DFT results

Within r2SCAN, V_{Ga}^0 in hexagonal ScAuGa (P63/mmc) (36-atom host supercell) is found to have an average nearest-neighbor outward relaxation at the defect site of -0.062 Å and a maximum host-atom displacement of 0.261 Å.
V_{Sb}^0 (site 2 of 5) in monoclinic ordered In0.6Al0.4Sb (Cm) (30-atom host supercell) was studied in r2SCAN, where its average nearest-neighbor outward relaxation at the defect site equals -0.360 Å and its maximum host-atom displacement equals 0.540 Å.